Computed values

Within DFT-r2SCAN, Fe2PdPt in Cmmm, #65 is found to have an elastic constant (C44) of 100 GPa, an elastic constant (C55) of 41.7 GPa and an elastic constant (C66) of 102 GPa.
Within r2SCAN+rVV10, C8H8Br2N2O3 in Cc, #9 is found to have an elastic constant (C44) of 6.9 GPa, an elastic constant (C55) of 6.2 GPa, an elastic constant (C66) of 6.8 GPa, an elastic constant (C15) of -2.7 GPa, an elastic constant (C25) of 1.8 GPa and an elastic constant (C35) of -1.0 GPa.
Within DFT-r2SCAN, Sc5Rh2 in C2/c, #15 is found to have an elastic constant (C44) of 32.9 GPa, an elastic constant (C55) of 34.3 GPa, an elastic constant (C66) of 15.2 GPa, an elastic constant (C15) of 0.9 GPa, an elastic constant (C25) of -2.6 GPa and an elastic constant (C35) of 3.5 GPa.
Within DFT-r2SCAN, Nb4Ni5Sn5 in I-4, #82 is found to have an elastic constant (C11) of 228 GPa, an elastic constant (C12) of 88.7 GPa, an elastic constant (C13) of 89.7 GPa, an elastic constant (C33) of 247 GPa, an elastic constant (C44) of 71.7 GPa and an elastic constant (C66) of 68.2 GPa.